isolated slab with 6 metal-atom layers built from bulk P21/c ZrO2 in the (-111) orientation, bare, doped with 1 Al for Zr and 1 interstitial H per 44 Å² cell, dopants in the second cation layer
functional: r2SCAN+rVV10
remark: not checked against measurements
mean CN_eff(Al): 5.6
average bond length around aluminum: 1.939 Å
average Bader charge of Al: 2.52 e
min. Al–H dist.: 2.28 Å
mean bond-vector change far from the dopant atoms: 0.02 Å